{"compound": "tetragonal intermetallic LuZrOsCu", "space_group": "P4/nmm, no. 129", "method": "r²SCAN", "density [g/cm³]": 11.89, "energy above competing phases [meV/atom]": 100, "cohesive energy [eV/atom]": 5.86, "states at Fermi level [per eV per atom]": 0.67}
{"compound": "rhombohedral Li2Dy3Mg4Ge5 (lithium dysprosium magnesium germanide)", "space_group": "R-3m, no. 166", "method": "r²SCAN", "density [g/cm³]": 5.23, "states at Fermi level [per eV per atom]": 0.279}
{"compound": "tetragonal KMnO2 (potassium manganese oxide)", "space_group": "I-42d, no. 122", "method": "r²SCAN+U", "density [g/cm³]": 3.59}
{"compound": "monoclinic Ca3B2N4", "space_group": "C2/m, no. 12", "method": "r²SCAN", "density [g/cm³]": 2.50, "energy above competing phases [meV/atom]": 92, "cohesive energy [eV/atom]": 5.47, "expt.": "Ca3B2N4 (β, cubic, Im-3m): density = 2.511 g/cm³ (calculated from X-ray cell)"}
{"compound": "C2H6SBr4", "space_group": "P21/m", "method": "r²SCAN+D4", "density [g/cm³]": 2.71, "energy above competing phases [meV/atom]": 44}
{"compound": "orthorhombic KHg(CN)2I", "space_group": "Cmcm, no. 63", "method": "r²SCAN+rVV10", "density [g/cm³]": 4.15, "energy above competing phases [meV/atom]": 368, "cohesive energy [eV/atom]": 4.15}
{"compound": "SrLaNiO4", "space_group": "I4mm", "method": "r²SCAN+rVV10", "density [g/cm³]": 6.49, "energy above competing phases [meV/atom]": -12, "cohesive energy [eV/atom]": 5.93, "states at Fermi level [per eV per atom]": 0.07}
{"compound": "hexagonal TmCuGe (thulium copper germanide)", "space_group": "P63mc, no. 186", "method": "r²SCAN", "density [g/cm³]": 9.40, "energy above competing phases [meV/atom]": -62, "states at Fermi level [per eV per atom]": 0.11}